Formula	System	Theory	Remark	Electric quadrupole coupling constant C_Q of the O-17 nucleus [MHz]	Quadrupolar asymmetry parameter η_Q
underdense amorphous InGaZnO₄ of density 5.53 g/cm³	O atom (bonded to 1 In, 1 Ga and 2 Zn; 2.61 Å from the defect) at an O vacancy holding one H (charge -1; as H on metal; the missing O was bonded to 3 In and 1 Zn; nearest metals In at 1.7 Å, Zn at 2.0 Å, In at 2.5 Å, In at 2.7 Å and In at 2.8 Å)	r²SCAN	such values missed their lab check; a learned potential made the glass; it may ionize in a larger cell; metals trap two of the electrons, and in HSE06 such forms are almost never as stable as charge +1	-3.06	0.39